Computed values

Tl3ErSe3 [R-3]; DFT (r2SCAN) (remark: 4f moments left out); net magnetization: 0.00 Bohr magnetons per atom
Ca2Cu [Pnma]; rev-vdW-DF2; net magnetization: 0.00 Bohr magnetons per atom
Lu7ZrW8O32 [P1]; r²SCAN+U; net magnetization: 0.10 Bohr magnetons per atom
SrCa(O2)2 [C2/m]; DFT (r2SCAN); net magnetization: 0.00 Bohr magnetons per atom
LiLa(CN2)2 [P21/m]; hybrid DFT (HSE06); net magnetization: 0.00 Bohr magnetons per atom
InAsTe3 [P21/m]; rev-vdW-DF2; net magnetization: 0.00 Bohr magnetons per atom
YCu4Rh3(SO4)8 [C2/m]; hybrid DFT (HSE06); net magnetization: 0.00 Bohr magnetons per atom
K2Te3 [Cmc21]; r²SCAN+rVV10; net magnetization: 0.00 Bohr magnetons per atom
LaTaO4 [P4/nbm]; hybrid DFT (HSE06); net magnetization: 0.00 Bohr magnetons per atom
SrCuScTe3 [Cmcm]; DFT (r2SCAN); net magnetization: 0.00 Bohr magnetons per atom
Ba2PbBi2 [Immm]; r²SCAN+rVV10; net magnetization: 0.00 Bohr magnetons per atom
SmBiS3 [P21/m]; r²SCAN+rVV10 (remark: 4f moments left out); net magnetization: 0.00 Bohr magnetons per atom